RhAl(110) / SiO2(0001) α-quartz (O-terminated) coincidence interface containing interstitial B, interfacial solute density of one atom per 1.25 nm², 10:6 surface cells in coincidence at 0°, SiO2 side strained by 0.9% and -1.1%; r2SCAN meta-GGA (remark: not checked against measurements; an idealized interface, with no sites tried inside the SiO2; the partner has distorted; a lower structure may exist); segregation energy for the energetically preferred site, interstitial solute in bulk RhAl as reference (negative = stable segregation): -4.96 eV
oxygen interstitial at the Σ5 (310)[001] symmetric tilt GB in RhAl (CsCl structure type), interstitial site of lowest energy, 1 impurity atom per 0.84 nm²; r2SCAN meta-GGA (remark: not checked against measurements); E_seg relative to a bulk RhAl interstitial site (negative = bound): -3.00 eV